First-principles data

Compound & Space group & System & Functional & Remark & E_f(q = +3, EF = E_VBM) [eV] & E_f(q = +2, EF = E_VBM) [eV] & E_f(q = +1, EF = E_VBM) [eV] & E_f(q = 0, EF = E_VBM) [eV] & E_f(q = -1, EF = E_VBM) [eV] & E_f(q = -2, EF = E_VBM) [eV] \\
\hline
SrCa3Ge2 & #26 & Ge self-interstitial (Ge_{i}), in the growth that favours it most & r2SCAN with HSE06 band edges & further charges may be stable & 2.25 & 1.27 & 1.35 & 1.76 & 2.63 & 3.38 \\